Ti2AlC (0001)/SrMoO4 (101)
functional: r2SCAN+rVV10
remark: this method failed a lab check: work of separation
ideal work of separation: 2.90 J m⁻²